DFT results

MnP-type NiGe was studied in PBEsol, where its density of states within about 0.4 eV of the Fermi level equals 0.310 states/eV per atom. Within r²SCAN, magnesium replacing zinc (Mg_Zn) in Ba2ZnSi3 (space group Fmmm) (1/4 substitution) is found to have a density of states within about 0.4 eV of the Fermi level of 0.405 states/eV per atom. Within AM05, a neutral tungsten-on-chromium antisite (W_Cr) in WCr4Al (space group F-43m) (24 atoms per supercell) is found to have a density of states within about 0.4 eV of the Fermi level of 0.690 states/eV per atom. Hafnium replacing titanium (Hf_Ti) in Ti3Cr2Si3 (space group P63/mcm) (1/12 substitution) was studied in vdW-DF-C09, where its density of states within about 0.4 eV of the Fermi level equals 0.760 states/eV per atom.